Computed values

With DFT (r2SCAN), we obtain for a Si substitutional on In in CsCl-type RhIn in Pm-3m, cubic (doped with 6.25% silicon) an electronic DOS in a window of about ±0.4 eV centered on the Fermi energy of 0.509 states/eV per atom.
Calculations on a Ru substitutional on Nb in Nb2O5 in P-1, triclinic (1 in every 8 substituted) with DFT (PBEsol) (remark: doubtful: it relaxed to a cell whose proportions differ from the given one's by over 8%) yield a net magnetic moment of the simulation cell (spin only) of 1 μB and a maximum local spin moment of 0.413 μB.
With DFT (r2SCAN), we obtain for the (10-10) facet of Ta3Nb3Pt2 in R32, rhombohedral (10.5 Å thick layer) an E_vac − EF of 4.05 eV.
With DFT (r2SCAN), we obtain for a neutral vacancy on the Ir sublattice (site 2 of 3) in Fe13Ir3 in P4/mmm, tetragonal (32-atom simulation cell) a mean radial shift ⟨Δr⟩ of the defect's first neighbours (negative if inward) of -0.123 Å and a largest displacement magnitude among host-lattice atoms of 0.123 Å.
Calculations on a sheet of SnSe with DFT (PBEsol) yield an ionization potential (IP) of 4.13 eV.
Calculations on the (100) facet of YAgS2 in P2/m, monoclinic (19.4 Å thick layer) with r²SCAN+SOC yield an ionization potential (IP) of 5.10 eV.
Calculations on LiPoO2Br in P21/m, monoclinic with DFT (PBEsol) yield a Debye temperature from elastic constants of 224.6 K.
Calculations on a Bi substitutional on Sn (site 2 of 4) in Sn4SiGe5 in Cm, monoclinic (1 in every 12 substituted) with SOGGA yield an electronic DOS in a window of about ±0.4 eV centered on the Fermi energy of 0.184 states/eV per atom.
Calculations on CuIrS2 in C2/m, monoclinic with PET-OMAD-S (machine-learned potential) yield an E_f of -0.30 eV per atom.
With mBEEF, we obtain for CdZn4Se3Te2 in Imm2 a calculated bandgap energy of 1.43 eV.
With PBEsol+D3, we obtain for a neutral Ga-on-Al antisite (site 1 of 2) in Ga6Al2P3As5 in Pm, monoclinic (32-atom supercell, referenced to the pure elements) (remark: doubtful: it includes the strain energy of another functional's geometry) a defect formation energy of 0.25 eV.
With DFT (PBEsol), we obtain for the (110) facet of Hf2VC3 in I4/mmm, tetragonal (6.7 Å thick layer) a surface energy of 1.53 J/m^2.